Within r2SCAN meta-GGA, YMoC2 (Pnma, #62) (remark: metallic, and in good metals electrons carry most of the heat) is found to have a bulk-to-shear modulus ratio of 1.84, a longitudinal sound velocity v_L of 7.28 km s⁻¹, a transverse elastic wave velocity v_t of 4.09 km s⁻¹, an average sound velocity of 4.55 km s⁻¹, a characteristic Debye temperature Θ of 576 K and an amorphous limit of the lattice thermal conductivity of 1.6 W/(m K).